Computed values

amorphous Sb28Ge19Te32Se21
functional: r2SCAN+rVV10
remark: a learned potential made the glass
harmonic heat capacity (100 K): 0.187 J/(g K)
harmonic heat capacity (150 K): 0.211 J/(g K)
harmonic heat capacity (200 K): 0.221 J/(g K)
harmonic heat capacity (250 K): 0.227 J/(g K)
harmonic heat capacity (300 K): 0.230 J/(g K)
harmonic heat capacity (400 K): 0.233 J/(g K)

amorphous Si0.83Ca0.17O1.696N0.089
functional: r2SCAN+rVV10
remark: a learned potential made the glass
harmonic heat capacity (100 K): 0.270 J/(g K)
harmonic heat capacity (150 K): 0.419 J/(g K)
harmonic heat capacity (200 K): 0.543 J/(g K)
harmonic heat capacity (250 K): 0.645 J/(g K)
harmonic heat capacity (300 K): 0.730 J/(g K)
harmonic heat capacity (400 K): 0.859 J/(g K)

amorphous 83ZrO2–17SiO2 (mol%)
functional: r2SCAN+rVV10
remark: a learned potential made the glass
harmonic heat capacity (500 K): 0.582 J/(g K)
harmonic heat capacity (600 K): 0.604 J/(g K)

W62Ta27Ni11 glass
functional: r²SCAN
remark: a learned potential made the glass; some cells are partly ordered
harmonic heat capacity (500 K): 0.145 J/(g K)
harmonic heat capacity (600 K): 0.146 J/(g K)